When Cs2PbSn2Te4 (space group C2/m) is calculated with HSE, the mean distance from Sn to its 5 nearest neighbours is 3.103 Å.
When Pd7SnPb7 (space group Pm) is calculated with r²SCAN (remark: doubtful: the cells may differ in a second way, such as a distortion that only some of them made, so their differences needn't come from the stated change), the mean distance from Sn to its 5 nearest neighbours is 2.805 Å.
When CaAg2SnGe (space group Cmcm, No. 63) is calculated with r²SCAN, the mean distance from Sn to its 5 nearest neighbours is 2.739 Å.